Simulation summary

At the r²SCAN ΔSCF on r²SCAN+rVV10 geometries level, a Cl atom (in Cl2MoO2; bonded to Mo; one of 2 alike) of reacted MoO2Cl2 (turned into BrCl2MoO2 (with Br from the slab, on Si)) on Si(100)-(2×1) with the dangling bond of every dimer atom saturated by one Br (at a coverage of 0.85/nm²) (remark: its lab check passed, but had no case like this; other products may be lower; less sure, as electrons probably drifted into a level that the hole pulls down) shows a Cl 2p3/2 binding energy (referenced to the vacuum level of the adsorbate-free surface, calibrated to one measured line) of 203.46 eV.
According to r²SCAN+rVV10, a gain peak (mostly the O-H stretch of hydrogen-bonded OH bonded to Ga and In) in the infrared difference spectrum (after less before, reacting groups only, field normal to the surface, 20 cm-1 line width) of the step O-GaMe2* + H2O → O-GaMe(OH)* + CH4 (earlier: GaMe3 binds at O-H and loses Me as CH4) on a-InGaZnO₄ with 6.9 surface OH sites per nm² (cell area 1.2 nm²) (remark: such values missed their lab check in r2SCAN+rVV10; one small patch, and a learned potential made the glass; the product may have lower forms) has a harm. freq. of 3474 cm^-1.
At the r²SCAN+rVV10 level, layered hexagonal AlN alloyed with Zn and Hf (16.7% and 16.7% of the cation sublattice, respectively), flat layers imposed (film constrained in plane to the (0001) net of the wurtzite phase, equibiaxial strain +3%, alloy modeled by one Al₃₂Zn₈Hf₈N₄₈ SQS) shows a mean net Bader charge of Al of 2.52 e, a mean net Bader charge of Zn of 1.13 e, a mean net Bader charge of Hf of 2.34 e and a mean net Bader charge of N of -2.26 e.
At the LAK on r²SCAN geometries level, an O atom (bonded to 4 In; 3.79 Å from the defect) at interstitial H (charge -1; as a hydroxyl; nearest metals In at 2.6 Å, In at 2.6 Å, In at 2.7 Å, Ga at 3.1 Å and In at 3.1 Å) in In-Ga-Zn oxide (amorphous, 4:1:1 metal atomic ratio) (remark: such values missed their lab check; a learned potential made the glass; metals trap two of the electrons, and in HSE06 such forms are almost never as stable as charge +1; includes a lasting rearrangement of the glass) shows a nuclear quadrupole coupling constant C_Q of ¹⁷O of 1.12 MHz.
At the r²SCAN + T-matrix and Boltzmann transport level, S on C's site in 3C-SiC [F-43m] (charge +1, 1 unpaired electron, no free-carrier scattering, 1e20 defects/cm³) (remark: this method missed its lab check on dopants that give free carriers; the defect's scattering is probably a little low; leaves out scattering by the defect's spin or reorientation; sensitive to a small gap between the defect's levels) shows an average rate of phonon scattering by defects at 2 THz of 0.084 ns⁻¹, an average rate of phonon scattering by defects at 3 THz of 0.49 ns⁻¹, an average rate of phonon scattering by defects at 4 THz of 2.0 ns⁻¹, an average rate of phonon scattering by defects at 6 THz of 39 ns⁻¹, an average rate of phonon scattering by defects at 8 THz of 150 ns⁻¹ and an average rate of phonon scattering by defects at 12 THz of 74 ns⁻¹.
At the DD-r²SCAN level, Re at the Al position (Re_Al) in alpha-Al₂O₃ (M_tot = 1 μ_B at q = -1, M_tot = 0 μ_B at q = -2) (remark: such barriers missed their lab check, and real ones can be far lower) shows a classical thermal barrier for electron capture from the 1D configuration-coordinate model, starting charge state -1 of 0.08 eV and a Marcus barrier for conduction-band electron capture by the -1 charge state of 0.07 eV.
At the r2SCAN level, an Ni atom inserted into amorphous Si₄O₅N₂ (+1 charge state, average over supercells) (remark: not checked against measurements; a learned potential made the glass) shows an Em (10 Å, from lowest-energy site) of 1.84 eV.
At the DD-RSH-CAM level, an Au interstitial (Auᵢ) in monoclinic As₂Se₃ (remark: a lower state may be missing; spin-orbit coupling matters here, and is left out; less sure for a partly filled d or f shell; this method missed its lab check) shows a transition level (-1/+1) above Ev of 1.65 eV and a transition level (-1/+1) below Ec of 0.51 eV.